Calculated properties

- C₈H₅F₃N₂ [P3₂]: r2SCAN+rVV10 bulk over shear modulus 2.57, longitudinal sound speed 3.22 km/s, transverse sound speed 1.63 km/s, mean sound speed 1.82 km/s, Debye temperature 250 K, minimum lattice thermal conductivity 0.76 W/(m K)
- La₂MoO₆ [P2₁/c]: DFT-r2SCAN electrons per atom (filled shells, O 2p) 4.7, band centre from the valence band top (filled shells, O 2p) -1.86 eV
- Li₄PtIrO₆ [C2]: DFT-r2SCAN electron mass (along b) 30 m_e
- BaPtRhO₆ [P312]: DFT-r2SCAN shear modulus 35.0 GPa, Young's modulus 94.0 GPa, Poisson ratio 0.34, density 6.47 g/cm³, hydrostatic bulk modulus 93.4 GPa, universal anisotropy index 0.83
- SrAg10In2 [Fmmm]: DFT-r2SCAN mean interband ε2 from 800 to 2500 nm 56
- In₂S₃ [Pbam]: r2SCAN+rVV10 electron mass within layers 0.19 m_e, electron density of states mass 0.20 m_e, effective density of conduction states at 300 K 2.2e+18 per cm³, distance to the next conduction band 1.02 eV, hole mass 1.1 m_e, hole mass within layers 1.8 m_e
- Sc₂TiIn [Ama2]: DFT-r2SCAN nearest neighbours (Ti–Ti) 3.01 Å, nearest neighbours (Sc–In) 3.06 Å, nearest neighbours (Sc–Ti) 3.07 Å
- Au₆Zn₂Ga [C2/m]: DFT-r2SCAN absorption of a small sphere in water (400 to 700 nm) 20 μm²/μm³, absorption of a small sphere in water (700 to 1350 nm) 1.9 μm²/μm³
- Ca₂In₉Ga [P4/mmm]: DFT-r2SCAN states at the Fermi level 0.43 per eV per atom
- NaBa₂AcSe₄ [P2/m]: r2SCAN+rVV10 electron mass (along b) 0.32 m_e, electron mass (along [101]) 0.33 m_e, electron mass (along [10−1]) 2.7 m_e
- CaScAgSn [F-43m]: DFT-r2SCAN states at Fermi level with spin-orbit coupling 0.53 per eV per atom
- FrCoF₄ [P1̄]: r2SCAN+U mean Bader charge (Fr) 0.96 e, mean Bader charge (Co) 1.96 e, mean Bader charge (F) -0.73 e